* SnGeS2Se2 [Pm]: DFT (LDA) volume per atom 21.5 Å3/atom
* monoclinic SnCdO2 [P21/m], P = 3 GPa: PBE+D3(BJ) calculated smallest valence-to-conduction band gap at the same k-point 0.827 eV